DFT results

| crystal | space group | case | theory | remark | result | expt. |
|---|---|---|---|---|---|---|
| stannite Cu2MnSnSe4 | - | - | r2SCAN+rVV10 | - | formation enthalpy -0.47 eV/atom | - |
| CsMnCl4 | Cmcm | - | r2SCAN+U+rVV10 | - | formation enthalpy -1.61 eV/atom | - |
| La2SbO2 | Cmce | - | GGA-PBE | - | net magnetic moment μ 0.00 μB/atom | - |
| SrLaO2Br | Cmmm | - | r2SCAN+D3 | - | formation enthalpy -3.20 eV/atom | - |
| K2MnO3 | C2/c | - | r2SCAN+U | - | energy by which FM order is favored over the best competing order -63 meV per magnetic atom | - |
| Li2VCl4 | Imma | - | r2SCAN+U fit to orders, Monte Carlo | - | T_N (fit to magnetic configurations) 9 K | - |
| GdNiPb | P-62m | - | r²SCAN | - | largest atomic magnetic moment 7.10 μB; magnetization 1.33 T; abs((N_↑ − N_↓)/(N_↑ + N_↓)) at EF 1 %; energy by which FM order is favored over the best competing order 5 meV per magnetic atom | - |
| RbAlTe2O8 | C2/m | - | DD-r2SCANH with spin-orbit coupling | - | calculated Eg 5.58 eV | - |
| NaGaBr2F2 | Cmcm | - | r²SCAN | - | average volume per atom 22.1 Å³/atom | - |
| MgCrB4 | P6/mmm | non-spin-polarized | r²SCAN | - | elastic shear modulus 173 GPa; Young's modulus (Y) 405 GPa | - |
| corundum-type In2O3 | R-3c | - | HSE06 | - | net magnetic moment μ 0.00 μB/atom | - |
| Ni9Cu3Ga4 | Pm-3m | - | r²SCAN | - | average volume per atom 11.3 Å³/atom | - |
| B2H6 | P21/c | - | r2SCAN+D4 | - | mass density 0.64 g/cm³; energy relative to the most stable decomposition products 8 meV/atom | B2H6 (phase not stated): density 0.578 g/cm³ (90 K) |
| MgCuZn | Imma | - | r²SCAN | - | bulk modulus K 93 GPa | MgCuZn (phase not stated): bulk modulus 58 GPa |
| Cs2Ag2F9 | C2/m | - | r²SCAN | - | mass density 4.15 g/cm³; energy relative to the most stable decomposition products 66 meV/atom; cohesive energy per atom 2.90 eV/atom | - |
| LiSr2FeN2 | P42/mnm | compare: mixture | LDA against the same mixture | - | LDA decomposition energy (compound minus competing-phase mixture) 82 meV/atom | - |
| TiTa2B6 | P6/mmm | ion: Cu, by: interstitial | the learned potential PET-MAD (on structures that it relaxed and DFT didn't) | - | Cu interstitial migration energy Em (machine learning interatomic potential) 0.31 eV | - |
| Tb2Ir2CuZn | C2/m | - | r²SCAN | 4f moments left out | net magnetic moment μ 0.00 μB/atom | - |
| EuPtGaSn | Cmc21 | - | r²SCAN | - | formation enthalpy -0.84 eV/atom | - |
| NaV2O4 | Pnma | - | r2SCAN+U | - | calculated minimum direct energy gap 0.54 eV | - |
| PbLuCuS3 | Cmcm | - | r2SCAN+rVV10 | - | calculated change in the minimum direct gap per unit volumetric strain -0.77 eV | - |
| Tl2HgBr4 | P21 | - | HSE06 | - | calculated Eg 3.06 eV | - |
| TiPO3F3 | P-1 | - | r2SCAN+rVV10 | - | mass density 2.95 g/cm³; energy relative to the most stable decomposition products 23 meV/atom; cohesive energy per atom 5.52 eV/atom | - |
| Mn6Pd6Ge5 | P-62m | - | GGA-PBE | - | largest atomic magnetic moment 3.55 μB; magnetization 0.98 T; abs((N_↑ − N_↓)/(N_↑ + N_↓)) at EF 38 %; energy by which FM order is favored over the best competing order 43 meV per magnetic atom | - |
| ZnOs2O6 | P42/mnm | - | r²SCAN | - | mass density 9.23 g/cm³; cohesive energy per atom 5.10 eV/atom | - |
| La2NiCuZn2 | Pmc21 | - | GGA-PBE | - | average volume per atom 20.5 Å³/atom | - |
| K4ZnAs2 | R-3m | - | DD-r2SCANH with spin-orbit coupling | - | DD-r²SCANH Eg(min. direct) − Eg(fundamental) 0.00 eV | - |
| CaBeF4 | Cmcm | - | r2SCAN0 | - | calculated minimum direct energy gap 11.74 eV; mass density 2.94 g/cm³; energy relative to the most stable decomposition products 14 meV/atom | - |
| BaCuF4 | Cmc21 | - | r2SCAN+rVV10 | - | largest atomic magnetic moment 0.74 μB; magnetization 0.00 T; energy by which FM order is favored over the best competing order -34 meV per magnetic atom | - |
| VMnP2 | Pmc21 | - | r²SCAN | - | formation enthalpy -0.72 eV/atom | - |
| CsRbNi2F6 | Fm-3m | - | HSE06 | - | formation enthalpy -2.62 eV/atom | - |
| CuCrO4 | Cmcm | - | HSE06 | - | calculated Eg 2.72 eV | - |